Calculations on Pt(MeCp)Me3 adsorbed on fluorinated bixbyite In2O3(111), with 3.4 bridging F per nm² (coverage 0.56 per nm², intact) with r²SCAN+rVV10 (remark: not checked against measurements) yield an adsorbate binding energy E_b (more negative = stronger binding) of -1.27 eV. With PBEsol on HSE06 geometries, we obtain for the complex formed by the oxygen self-interstitial and substitutional germanium on the lanthanum site in hexagonal La2O3 (charge +2, spin 1/2, about C1 symmetry, nucleus: La with 7 O at 2.34 to 2.81 Å, 4.78 Å from the atom with the most spin) (remark: the isotropic part lacks core polarization) a ¹³⁹La isotropic hyperfine coupling constant of 9.68 MHz and a lanthanum-139 axial hyperfine parameter b (with A∥ = a + 2b) of 3.22 MHz. Calculations on an O atom (bonded to 1 In and 3 Zn; 3.01 Å from the defect) at an O vacancy holding two H (charge 0; as two H on metals; the missing O was bonded to 4 Zn; nearest metals Zn at 1.7 Å, Zn at 2.0 Å, Zn at 2.5 Å, Zn at 3.1 Å and Zn at 3.4 Å) in amorphous In-Zn oxide (In:Zn = 1:3) with DFT-r2SCAN (remark: not checked against measurements; a learned potential made the glass; includes a lasting rearrangement of the glass; with the core hole its sign may differ) yield an initial-state O 1s core-level binding energy shift relative to the O average in the defect-free film of 0.28 eV and a defect-induced initial-state shift in the O 1s binding energy of the same atom of -0.13 eV. With rev-vdW-DF2, we obtain for *CH3CH(CH3)OH → *CH3C(CH3)OH + *H on CO*-precovered Ir(111), 7.8 CO* nm⁻² (periodic surface cell of 1.03 square nanometres) (remark: the barrier may be too high, as the path starts above the reactants' lowest state; the layer rearranges into a higher form than its reference, and a lower one may exist; the barrier may be too low, as DFT didn't follow the whole path) a r(C···H) of the scissile bond in the transition structure of 1.80 Å, a ν_imag of the transition state (magnitude, slab frozen) of 166 cm⁻¹, a net Bader charge on the adsorbate in the activated complex of 0.49 e and a ZPE correction to the forward barrier of -0.16 eV. Calculations on gaseous BHF2 (name: difluoroborane) with binary-encounter-Bethe (BEB) theory on G0W0 levels//ωB97X-D3(BJ) (remark: not checked against measurements) yield a total electron-impact ionization cross section Q_ion(15 eV) of 0.0189 Å², a total electron-impact ionization cross section Q_ion(20 eV) of 0.478 Å², a total electron-impact ionization cross section Q_ion(30 eV) of 1.81 Å², a total electron-impact ionization cross section Q_ion(50 eV) of 3.25 Å², a total electron-impact ionization cross section Q_ion(70 eV) of 3.85 Å² and a total electron-impact ionization cross section Q_ion(100 eV) of 4.12 Å². Calculations on the reaction O-H* + O-AlMe2* → (O)2AlMe* + CH4 (later ligand exchange; following O-H* + AlMe3 → O-AlMe2* + CH4; the grafted Al is bonded to two O and one OH of the surface) on hydroxylated monoclinic HfO2(001), with 7.6 bridging OH per nm² (1.06 nm² cell) with HSE06-D3(BJ)//r²SCAN+rVV10 (remark: r2SCAN+rVV10 missed its lab check on barriers) yield an E_a of 0.71 eV. With DD-r²SCAN + one-dimensional multiphonon theory with HSE06 coupling, we obtain for the complex formed by a silicon-site vacancy and substitutional arsenic on the silicon site in 4H-SiC (hexagonal and quasi-cubic Si sites, net spin 1 μB at charge -2 and 0 μB at charge -3, metastable configuration at charge -2) (remark: such values missed their lab check badly, and real capture can be far faster) an electron capture cross section by direct multiphonon emission at 300 K for the defect in charge state -2 of 2.4e-20 cm². Calculations on the complex formed by substitutional zinc on the aluminum site and substitutional calcium on the aluminum site in AlN (global-minimum configuration found for each charge state) with DD-r²SCAN (remark: not checked against measurements) yield an ε(0/1-) − E_v of 1.45 eV, a d(E_T − E_V)/dp, 0/-1 level of 1 meV/GPa and a d(E_C − E_T)/dp, 0/-1 level of 42 meV/GPa. With DD-PBE0 on HSE06 geometries, we obtain for Tc on Ga's site in InGaZnO4 in P2/m (Ga and Zn ordered in rows, charge +1, spin 3/2, about Cs symmetry, nucleus: O with 1 Tc at 1.89 Å and 2 Zn at 2.02 Å, 1.89 Å from the atom with the most spin) an isotropic part of the ¹⁷O hyperfine tensor of -2.69 MHz, a ¹⁷O anisotropic hfi parameter (A∥ − a)/2 of 5.84 MHz, a quadrupolar coupling constant χ of oxygen-17 of -5.36 MHz and a N↑ − N↓ in the atom's Voronoi cell of 0.137 electrons. With HISS, we obtain for oxygen interstitial close to the amorphous Al2O3/amorphous InGa3Zn2O8 interface (depth of 0.2 Å in amorphous InGa3Zn2O8 from interface 1, 1 O neighbor(s) in charge state +2, 2 Ga and 2 Zn neighbor(s) in charge state -2) (remark: one site in one model; a metastable level in HSE06; includes a wider rearrangement of the stack; its depth differs with its charge; the same calculation in HSE06 missed its lab check) a thermodynamic charge-state transition energy (+1/-1) measured from the valence band top of amorphous InGa3Zn2O8 of 2.46 eV. Calculations on C on O's site next to a vacancy of O in β-Ga2O3 in C2/m (on the O site with 4 Ga neighbours at a mean 2.01 Å and the O site with 3 Ga neighbours at a mean 1.87 Å, net spin 1 μB at charge -1 and 0 μB at charge -2, in a metastable form at charge -1) with HISS (remark: one charge is never the lowest (negative U); the host also self-traps holes; such barriers missed their lab check, and real ones can be far lower) yield an activation barrier for capture of a hole at charge -2, Marcus model of 1.15 eV. Calculations on the exit-channel complex of the gas-phase Nb(CH3)3F2 + Al(CH3)3 → Nb(CH3)4F + Al(CH3)2F ligand exchange (multiplicity: singlet) with ωB97X-D3(BJ) yield an Al-F bond distance (bond that forms during the reaction) of 1.81 Å and an Al–F Mayer BO (bond made in the reaction) of 0.60. With r²SCAN+rVV10//rev-vdW-DF2, we obtain for the reaction SiH3CH3* → CH3* + SiH3* on Ni/Si-terminated NiSi(111) precovered with 1.9 dmap per nm² (1.54 nm² cell, dmap: 1-dimethylamino-2-propoxide) (remark: the same calculation in rev-vdW-DF2 missed its lab check on clean surfaces' barriers; an adsorbed state may be short-lived; the layer has a lower arrangement that the search missed; a lower path, on which other bonds change too, may exist) a transition-state energy relative to the adsorbed reactant of 1.61 eV. Calculations on the reaction Si2H6(g) → SiH3* + SiH3* (dissociative adsorption; SiH3 goes to the In atom and SiH3 to the As atom) at two bonded surface atoms (bare In and bare As) on clean InAs(110) surface (1.57 nm² simulation cell) with ωB97M-V//r²SCAN+rVV10 (remark: not checked against measurements) yield a binding energy before reaction (negative if bound) of -0.65 eV and a reaction energy ΔE, separated reactants → product of -1.06 eV. Calculations on [Ge(H2O)4]²⁺ + C2O4²⁻ = [Ge(C2O4)(H2O)] + 3 H2O (aqueous) (ligand, in any protonation state: oxalate) with ωB97M-V/C-PCM//B3LYP-D4 with no outer waters (remark: the same calculation in ωB97M-V/SMD missed its lab check) yield a log10 K_assoc at T = 25 °C of 38.9. With PBE0-D3(BJ) on r²SCAN+rVV10 geometries, we obtain for one H2 molecule in silicon-rich a-SiN:H ([H] = 13 at.%, cell composition Si52N56H16) (most stable site in a single supercell, center 2.24 Å from the nearest unperturbed host atom, shortest guest–host distance d(H–H) = 2.16 Å) (remark: not checked against measurements; the glass is a bond-switching model) a binding energy of the dissolved species in the host (free gas as zero, negative if bound) of -0.16 eV. Calculations on the reaction Ga(PMe3)* + PMe3(g) → Ga(PMe3)2* at the added Ga atom (originally bonded to 6 F) on GaF3 (01-12) with one GaF3 unit added (in-plane supercell area: 2.01 nm2) with RPBE//r²SCAN+rVV10 (remark: not checked against measurements; a state may be metastable) yield a reaction energy of ligand uptake of -0.60 eV. Calculations on a Ga atom (neighbours O at 1.90, 1.94, 1.96 and 1.97 Å; nearest metal In at 2.94 Å; 1.96 Å from the defect) at an O vacancy with one H 2.8 Å away (charge 0; as H on metal; the missing O was bonded to 1 In, 1 Ga and 2 Zn; the metals nearest to the vacant site are Ga at 2.0 Å, In at 2.0 Å, Zn at 2.2 Å, Zn at 2.5 Å and In at 3.6 Å) in amorphous oxide with a metal composition of In:Ga:Zn = 3:2:1 with LAK on r²SCAN geometries (remark: a learned potential made the glass; it may ionize in a larger cell; this form is never the stable one in HSE06) yield a site-projected s spin magnetisation (PAW sphere) of 0.039 electrons, a l = 1 projected spin population in the atom's PAW augmentation sphere of 0.039 electrons and a d contribution to the atomic spin moment inside the PAW sphere of 0.012 electrons. With DFT-HSE06, we obtain for substitutional molybdenum on the magnesium site in ZnMgSe2 in P-4m2, tetragonal (chemically ordered alloy) a PL FWHM (300 K, hole capture, initial charge 0) of 0.35 eV. With RPBE//rev-vdW-DF2, we obtain for SiH4* dissociation to SiH3* + H* on the Ru/Si termination of CsCl-type RuSi(110), Si-precovered at 14.4 nm⁻² (periodic surface cell of 0.97 square nanometres) (remark: not checked against measurements; the surface itself rearranges) a reaction energy for separately adsorbed reactants and products of -0.50 eV. Calculations on the (10-10) surface of GaN, capped with one OH per top-layer Ga and one H per top-layer N, after uptake of 4.1 HF per nm² (in-plane supercell area: 0.99 nm2) with r²SCAN+rVV10 (remark: a rebuilt layer, which a real surface needn't reach) yield an average Bader charge on added F atoms coordinated to 1 Ga of -0.78 e and an average F-Ga distance for added F with 1 bonded Ga neighbors of 1.832 Å. Calculations on Ba(C2H3O2)(H2O)8+ = Ba(C2H3O2)(OH)(H2O)4 + 3 H2O + H+ (aqueous) (ligand, in any protonation state: acetate) with PBE0-D3(BJ)/SMD//B3LYP-D4 with no outer waters and a literature proton hydration energy (remark: the same calculation in ωB97M-V/SMD missed its lab check; the method's mean absolute error on like measurements is 4.1 log units) yield a dissociation constant (pKa, 25 °C) of 17.3. With r²SCAN+rVV10, we obtain for the etch step FNO(g) → F (held as an anion, near the surface but with no covalent bond to it) + NO (near the surface, with no covalent bond to it), with none of the surface's bonds parted, where the NO is held as a cation (the first reaction of FNO near the Si-Si back bond of (*Si)2(*SiCl)SiCl) on Si(100)-2×1 with the dangling bond of every dimer atom saturated by one Cl (lateral cell size: 1.18 nm²) (remark: the saddle may be that of another motion) a change in zero-point energy from the adsorbed reactant to the transition state of -0.01 eV and a zero-point energy correction to the TS energy with respect to the isolated reactants of 0.02 eV. With DFT-HSE06, we obtain for substitutional niobium on the gallium site in GaP (μ_tot(q = 0) = 2 μB, μ_tot(q = -1) = 1 μB) (remark: the spin is unsure; such values missed their lab check) a PL FWHM (0 K, hole capture, initial charge -1) of 0.12 eV. With r²SCAN+rVV10, we obtain for the band of the umbrella of CH3 bonded to Hf (one mode per cell) at the reacting site after the step O-H* + Hf(MeCp)2Me(OMe) → O-Hf(MeCp)Me(OMe)* + MeCpH on α-cristobalite SiO2(101) with 4.9 single silanols per nm² (1.6 nm² cell) (remark: not checked against measurements; the product may have lower forms) an IR intensity per cell with the field normal to the surface of 1.0 km/mol. With DFT-PBEsol, we obtain for interstitial diffusion of Cu along the (11-22) twin boundary of WC-type TaN (remark: not checked against measurements) an E_m along [1-100] of 2.92 eV and an E_m along [11-2-3] of 0.51 eV. Calculations on Au on Si's site with added H near the interface of HfO2/SiO2 on Si0.75Ge0.25(001) strained to Si (3.0 Å into the Si0.75Ge0.25 from interface 1, the upper (001) face of Si0.75Ge0.25 against SiO2) with DFT-HSE06 (remark: one site in one model; this method missed its lab check) yield a Fermi-contact term A_iso for Si-29, atom of highest spin density, q = +1 of -158.5 MHz. Calculations on a C atom (in C11H24N3Zr; bonded to H, 2 C and Zr; one of 5 alike) of reacted ZrCp(NMe2)3 (turned into C11H24N3Zr (with H from the slab, on O)) on hydroxylated (001) surface of anatase TiO2 with 4.7 terminal OH groups per nm² (surface coverage 0.78 nm⁻²) with r²SCAN ΔSCF on r²SCAN+rVV10 geometries (remark: not checked against measurements; the real surface's full reconstruction is left out; other products may be lower) yield a C 1s BE shift referenced to C bonded to H, 2 C and Zr in gas-phase ZrCp(NMe2)3 of -0.12 eV, an initial-state part of the C 1s shift (relative to C bonded to H, 2 C and Zr in gaseous ZrCp(NMe2)3) of 0.77 eV and a final-state (screening) part of the C 1s shift (relative to C bonded to H, 2 C and Zr in gaseous ZrCp(NMe2)3) of -0.89 eV. Calculations on an O atom (bonded to 1 In, 1 Ga and 1 Zn; to 2 In, 1 Ga and 1 Zn without the defect; 2.43 Å from the defect) at an O vacancy with one H 3.1 Å away (charge -1; as H on metal; the missing O was bonded to 1 In, 1 Ga and 2 Zn; the metals nearest to the vacant site are In at 1.7 Å, In at 2.1 Å, Zn at 2.2 Å, Ga at 2.7 Å and Zn at 3.2 Å) in amorphous oxide with a metal composition of In:Ga:Zn = 1:1:2 with HSE06 on r²SCAN geometries (remark: such values missed their lab check; a learned potential made the glass; metals trap two of the electrons, and in HSE06 such forms are almost never as stable as charge +1; includes a lasting rearrangement of the glass) yield a C_Q(¹⁷O) of 4.58 MHz. With optB88-vdW//rev-vdW-DF2, we obtain for CO adsorbed on Mo(110) precovered with 10.7 F per nm² (1.12 nm² cell) (remark: the same calculation in rev-vdW-DF2 missed its lab check on clean surfaces; the layer rearranges into a higher form than its reference, and a lower one may exist; the layer has a lower arrangement that the search missed) an adsorption energy ΔE_ads (exothermic negative) of -1.50 eV and a change in adsorption energy relative to the clean surface (positive = weaker binding) of 0.41 eV. Calculations on gaseous NbMe4 (name: tetramethylniobium) with binary-encounter-Bethe (BEB) theory on G0W0 levels//ωB97X-D3(BJ) (remark: not checked against measurements) yield an electron-impact ionization rate constant (Maxwellian EEDF, T_e = 2 eV) of 1e-15 m³/s, an electron-impact ionization rate constant (Maxwellian EEDF, T_e = 3 eV) of 6.4e-15 m³/s, an electron-impact ionization rate constant (Maxwellian EEDF, T_e = 5 eV) of 3.4e-14 m³/s and an electron-impact ionization rate constant (Maxwellian EEDF, T_e = 10 eV) of 1.6e-13 m³/s. Calculations on CH adsorbed on Al-terminated NiAl(100) with optB88-vdW//rev-vdW-DF2 (remark: the same calculation in rev-vdW-DF2 missed its lab check) yield a formation energy referenced to gas-phase CH4 and H2 of 0.56 eV.